compound; symmetry; case; functional; remark; result
gaseous CoMe2⁻; -; triplet, anion of: dimethylcobalt; ωB97X-D3(BJ); -; ZPE correction 1.821 eV
Zn(acac)2 adsorbed on hydroxylated α-Al2O3(0001), with 15.3 bridging OH per nm²; -; coverage 0.73 per nm², intact; RPBE-D3//r2SCAN+rVV10; not checked against measurements; energy of adsorption, negative when adsorption is favorable -2.00 eV
β-molybdenum disilicide; P6_222; cobalt interstitial defect; DD-RSH-CAM + a hydrogenic model with r2SCAN's band mass; "an unsure finite-size correction; a lower state may be missing; less sure for a partly filled d or f shell; this method missed its lab check"; "acceptor ionization energy (-/0) 0.00 eV; acceptor level (-/0) below Ec 0.36 eV"
Si(100)-(2×1), with one Cl on each dimer atom; -; "Si atom (in SiH3; bonded to 3 H, and to Si of the surface) of reacted Si2H6 (split into ClH3Si (with Cl from the slab, with no bond to the surface) and SiH3 (on Si)), coverage 0.85 per nm²"; r2SCAN on r2SCAN+rVV10 geometries; other products may be lower; "ground-state Bader charge of Si 2.13 e; Si Bader charge (core-hole state, incl. hole charge) 0.86 e; Bader electrons gained by the adsorbate upon core-hole creation (overestimates the charge transfer) 1.04"
gaseous BCl2(NHMe); -; name: dichloro(methylamino)borane; B2GP-PLYP-D3(BJ)//ωB97X-D3(BJ); "not checked against measurements; the ion is at best metastable"; anion VDE 0.65 eV
amorphous In-Ga-Zn oxide (In:Ga:Zn = 2:1:1); -; "Zn atom (bonded to 4 O; 3.60 Å from the defect) at interstitial H (charge -1; as a hydroxyl; nearest metals Ga at 2.4 Å, In at 2.7 Å, In at 2.9 Å, Zn at 2.9 Å and In at 3.1 Å)"; r2SCAN; "such values missed their lab check; a learned potential made the glass; the structure isn't a minimum in HSE06; it may ionize in a larger cell; metals trap two of the electrons, and in HSE06 such forms are almost never as stable as charge +1; includes a lasting rearrangement of the glass"; "electric quadrupole interaction constant C_Q(⁶⁷Zn) 19.4 MHz; asymmetry parameter η of the electric field gradient tensor 0.88"
gaseous Ir(CNMe); -; name: (methyl isocyanide)iridium; CCSD(T)//ωB97X-D3(BJ); not checked against measurements; "VIE 7.48 eV; first adiabatic ionization energy 7.42 eV"
gas-phase reaction SnCl3(OiPr) → SnHCl3 + Me2CO; -; -; r2SCAN-D4//PBE0-D3(BJ); not checked against measurements; reaction enthalpy ΔHr at T = 298 K 73.2 kJ mol⁻¹
monoclinic gallium oxide; -; oxygen self-interstitial paired with the oxygen self-interstitial, global-minimum configuration found for each charge state; HSE06; not checked against measurements; "change in charged-state formation energy at EF = VBM, q = +2, hydrostatic ΔV/V = -1.5% 272 meV; change in charged-state formation energy at EF = VBM, q = +2, hydrostatic ΔV/V = +1.5% -266 meV; E_form(ε_biax = -2%) − E_form(ε_biax = 0), (001) plane, q = +2, EF = EV 435 meV; E_form(ε_biax = +2%) − E_form(ε_biax = 0), (001) plane, q = +2, EF = EV -224 meV; strain-induced shift in formation energy for charge state q = +2 with EF at the valence band maximum, uniaxial stress along [100], ε = -1% 0 meV; strain-induced shift in formation energy for charge state q = +2 with EF at the valence band maximum, uniaxial stress along [100], ε = +1% 4 meV"
zb-AlN:Ga with Ga on 16.7% of cation sites; -; no applied stress, one SQS realization with cell contents Al40Ga8N48; LDA; -; cell length a 4.361 angstrom
gas-phase dissociation ZnH(NEtMe) → Zn(NEtMe) + H; -; -; r2SCAN-D4//ωB97X-D3(BJ); not checked against measurements; energy required to break the bond at T = 0 K 3.43 eV
Mo(F) Σ3 (111)/[1-10] symmetric tilt grain boundary, bcc Mo host with F at the boundary; -; solute concentration at the boundary of 1 atom/0.69 nm²; PBEsol; only its sign in r2SCAN was checked against measurements; Rice-Wang strengthening energy per solute atom (positive = strengthening, negative = embrittling), solute in its most stable site on either fracture surface -3.21 eV
an O vacancy in a stack of monoclinic HfO2(001) between TaC(001) electrodes; -; 4.7 Å from the electrode's outer plane at interface 2, in the monoclinic HfO2, at a site bonded to 3 Hf, 7.5×10¹³ per cm²; HSE06; one site in one model; "number of electrons the electrode gains from the defect, from Bader analysis 0.48; minimum Hf-Hf distance across the vacant site 3.40 angstrom"
B–O scission in [B(OH)3-OH]⁻(aq) by HF(aq); -; extra explicit H2O: 3, etchant: 1 mol/L, mechanism: dissociative; DLPNO-CCSD(T)/CBS//B3LYP-D4 plus ωB97M-V/SMD solvation; this method missed its lab check; "Gibbs free energy barrier at 25 °C (largest rise from the reactants or any preceding minimum) 27.0 kJ mol⁻¹; log10 of the Eyring rate constant per bond (s⁻¹) at 25 °C and 1 M etchant 8.1"
hydroxylated monoclinic ZrO2(-111), with 4.5 bridging OH per nm²; -; "tetrakis(dimethylamido)hafnium adsorbed on a full inhibitor layer of ethanol (bound by EtOH + OH* → C2H5O* + H2O; 4.5 per nm²), 1.33 nm² cell"; rev-vdW-DF2//r2SCAN+rVV10; not checked against measurements; adsorption energy of the intact molecule, negative when bound -0.55 eV
CaIn; Pm-3m; r2SCAN-relaxed structure; LAK + Boltzmann transport with a constant mean free path; "the same calculation in r2SCAN missed its lab check; the lattice has imaginary phonons at 295 K in one or more functionals; the mean Hall coefficient's sign depends on the scattering that is assumed"; ordinary Hall coefficient R0 in the weak-field limit at 295 K (negative for electron-like carriers) 0.882 ×10⁻¹⁰ m³/C
polar orthorhombic (Pca21) HfO2 with Gd on 6.25% of the cation sites and compensating vacancies on 1.56% of the O sites; -; (001)-oriented film, ε = -3% (biaxial), one Hf30Gd2O63 special quasirandom structure, monodomain, x1 along the long cell axis, x3 along P referenced to fluorite; r2SCAN; "not checked against measurements; functionals disagree widely"; d33,f along the film normal -1.18 pm/V
Ru on Pt's site in free-standing monolayer 1T-PtSe2; -; -; HSE06; "a hybrid suits the metal reservoir poorly; a lower bound, as the guest's own compounds aren't counted; not checked against measurements"; "uncharged-defect formation energy (Pt-rich, μ_Ru from bulk hcp Ru) 1.18 eV; uncharged-defect formation energy (Se-rich, μ_Ru from bulk hcp Ru) -0.37 eV"
CHC on Ru(0001) with 11.8 preadsorbed F atoms per nm²; -; 1.02 nm² of surface per periodic cell; rev-vdW-DF2; this method missed its lab check on clean surfaces; "formation energy referenced to gas-phase CH4 and H2 3.79 eV; shift in adsorption energy vs. the clean surface (positive if weaker) 1.95 eV"
initially bare amorphous HfO2, after replacing 7.5 O per nm² by S; -; reaction O(surface) + H2S(g) → S(surface) + H2O(g), 1.20 nm² cell; RPBE//r2SCAN+rVV10; "not checked against measurements; a rebuilt layer, which a real surface needn't reach; one patch of a glass that a learned potential made; the slab may be too thin"; "mean differential reaction energy over the range from zero to this coverage 0.43 eV; average reaction energy from 5.0 per nm² to this coverage 0.84 eV"
thermal ALD of IrAl on Al/Ir-terminated IrAl(110) from IrF6, then Al(N(CH3)2)3, then H2; -; doses: 10 Pa for 2 s then 100 Pa for 10 s then 100 Pa for 10 s, with 5 s purges; a mean-field microkinetic model on RPBE//rev-vdW-DF2 (worse than guessing on published processes); "this model missed its lab check; saturation is unsure, as dense layers rebuild the surface; no growth of IrAl; that may be false, as this functional puts deposition too far uphill"; "net Al growth per cycle at 200 °C 0.00 atoms/nm²; net Ir growth per cycle at 200 °C 0.029 atoms/nm²"
peroxo species hosting self-trapped holes (charge state +2) in amorphous In-Ga-Zn-O (cation composition 1:3:2); -; on atoms within a few Å of an O site at the top of the valence band, originally bonded to Zn at 1.93 Å, Zn at 2.07 Å, In at 2.09 Å, Zn at 2.14 Å, Fermi level at the conduction band minimum, against the perfect film; DD-PBE0; "a learned potential made the glass; not checked against measurements, and a related check on crystals missed; one site in one model"; formation energy of the defect in the +2 charge state 5.41 eV
entrance-channel complex of the protolysis Al(CH3)3(g) + HN(CH3)2(g) → Al(N(CH3)2)(CH3)2(g) + CH4(g); -; spin singlet; r2SCAN-D4//ωB97X-D3(BJ); not checked against measurements; relative enthalpy at 298 K (vs. separated reactants) -117.6 kJ mol⁻¹
amorphous InGaZnO4 (cooled at 3 K/ps); -; "O atom (bonded to 1 In, 1 Ga and 1 Zn; to 1 In, 1 Ga and 2 Zn without the defect; 2.69 Å from the defect) at an O vacancy (charge +2; the missing O was bonded to 1 In, 1 Ga and 1 Zn; nearest metals Zn at 2.3 Å, Zn at 2.8 Å, Ga at 3.0 Å, Ga at 3.0 Å and In at 3.2 Å)"; r2SCAN; "not checked against measurements; a learned potential made the glass; without the cell's charged background, about 0.2 eV higher per unit of positive charge; with the core hole its sign may differ"; "O 1s BE shift (initial state only) vs. mean O BE of the defect-free film 0.86 eV; O 1s binding energy shift in the initial-state approximation, relative to the same atom without the defect 0.56 eV"